ωB97M-V/SMD//B3LYP-D4 gives TS2 for cleavage of the Zr–O bond of the ZrO2 model cluster Zr(OH)3-OZr(OH)3 by HF in water (4 further explicit waters, etchant at 1 mol/L, a path on which the metal first binds the new group; at this point: 2 H transfers) a Zr-O Wiberg bond order (bond to the leaving group) of 0.58, an intrinsic atomic orbital charge on the central Zr of 1.75 e and an intrinsic atomic orbital charge on the leaving O of -0.85 e.
ωB97M-V/SMD//B3LYP-D4 gives the third transition state in the aqueous cleavage of the Zr-O bond of Zr(OH)3-OSi(OH)3 (a cluster model of a silicate of Zr) by H2O2 (keeping its O-O bond) (3 further explicit waters, etchant at 1 mol/L, a path on which the metal first binds the new group; at this point: 2 H transfers) a Zr-O Wiberg bond order (bond to the leaving group) of 0.68, an intrinsic atomic orbital charge on the central Zr of 1.71 e and an intrinsic atomic orbital charge on the leaving O of -0.97 e.
ωB97M-V/SMD//B3LYP-D4 predicts that the first transition state (TS1) in the aqueous reaction of F⁻ with Zr(OH)3-OZr(OH)3 (ZrO2 model cluster, Zr-O scission) (3 further explicit waters, etchant at 1 mol/L, a path on which the metal first binds the new group; at this point: Zr-F forms) has a Zr-O Wiberg bond order (bond to the leaving group) of 0.43 and a Zr-F Wiberg bond order (forming bond) of 0.09.